Computed values

Q: What does a mean-field microkinetic model on optB88-vdW//rev-vdW-DF2 (worse than guessing on published processes) give for thermal ALD of Co on Co(0001) from CoCl2, then B2H6 (doses: 10 Pa for 2 s then 100 Pa for 10 s, with 5 s purges) (remark: this model missed its lab check; growth may be false or begin too cold, as the functionals may put it too far downhill; saturation is unsure, as dense layers rebuild the surface; unlimited, CVD-like growth from an endless supply of gas)?
A: The net areal density of Co atoms added per cycle at 400 °C is 42 atoms/nm².